First-principles data

## K₂CoP₄O₁₂ in Cc
r²SCAN+U results
atomic volume: 13.7 Å³/atom

## CoPdPt₂O₆ in Cmmm
r²SCAN+U results
computed lowest direct bandgap: 0.95 eV
computed Eg (with SOC): 0.95 eV

## YCu₂PuO₂S₂ in P4mm
DFT-r2SCAN results
mean Y Bader volume: 13.3 Å³
mean Cu Bader volume: 12.3 Å³
mean Pu Bader volume: 18.2 Å³
mean O Bader volume: 11.9 Å³
mean S Bader volume: 21.9 Å³

## InAl₂SnS₆ in C2/c
DFT-r2SCAN results
modulus of rigidity (G): 25.6 GPa
Young's modulus (Y): 67.9 GPa
lateral contraction ratio ν: 0.32
mass per unit volume: 3.60 g cm⁻³
bulk modulus (K): 64.4 GPa
universal elastic anisotropy (AU): 1.0